DFT results

Calculations on MnBN<sub>2</sub> [P-6m2] with rVV10 yield a density of states at the Fermi level of 0.175 states/eV per atom and a mean Fermi velocity of 0.797 10⁵ m/s.

Calculations on YGa<sub>2</sub>AlP<sub>4</sub> [Pm] with MACE-MPA-0 (machine-learned potential) yield an energy of formation of -0.55 eV/atom.

Calculations on CoIr<sub>2</sub>Si<sub>6</sub> [P-3m1] with DFT-PBEsol yield an energy of formation of -0.55 eV/atom.

Calculations on AuCu3-type ScIn3 [Pm-3m] (-1.2% uniaxial strain along [111]) with DFT-PBEsol (remark: doubtful) yield a density of states within about 0.2 eV of the Fermi level of 0.510 states/eV per atom and a mean Fermi velocity of 5.718 10⁵ m/s.

With AM05, we obtain for monoclinic As2MoP2W [Cm, #8] (uniaxial strain ε = -1% along [001]) a density of states within about 0.2 eV of the Fermi level of 0.184 states/eV per atom.

With DFT-r2SCAN, we obtain for CsKGe2Br6 [Pm] (remark: doubtful) a hole mass (harmonic mean over directions) of 2.550 m_e.

With DFT-PBEsol, we obtain for C<sub>2</sub>Si [P3m1] a mean electronic relative permittivity of 7.118, a long-wavelength refractive index (mean over directions) of 2.668 and a birefringence (extraordinary less ordinary index) of -0.041.

With DFT-r2SCAN, we obtain for BaSnTi<sub>2</sub>O<sub>6</sub> [P4/mmm] (remark: doubtful) a mean electron mass of 0.65 m_e.

With DFT-PBEsol, we obtain for Na<sub>2</sub>RuO<sub>3</sub> [C2/m] a density of states within about 0.4 eV of the Fermi level of 0.434 states/eV per atom, a spin polarisation near the Fermi level of -43.11 % and a largest spin moment on one atom of 1.388 μB.

Calculations on tetragonal perovskite BaTiO<sub>3</sub> ((001) plane strained biaxially by -1%) with DFT-PBEsol yield a lowest optical phonon at the zone centre (negative if imaginary) of 86.18 cm⁻¹, a mean electronic relative permittivity of 6.076, a long-wavelength refractive index (mean over directions) of 2.465 and a birefringence (extraordinary less ordinary index) of -0.187. In the lab, unstrained BaTiO3 (P4mm) shows an electronic permittivity of 5.8 (square of refractive index) and a size of the birefringence of 0.097 (single crystal, at 450 nm). In the lab, unstrained BaTiO3 (perovskite, P4mm) shows a refractive index of 2.4.

With MS2, we obtain for Ta2WN3 [P3] a density of states within about 0.4 eV of the Fermi level of 0.384 states/eV per atom.

Calculations on MnRuCo<sub>2</sub>Sn<sub>2</sub> [P-3m1] with DFT (LDA) yield a density of states within about 0.2 eV of the Fermi level of 0.498 states/eV per atom, a spin polarisation near the Fermi level of 49.94 % and a largest spin moment on one atom of 3.256 μB.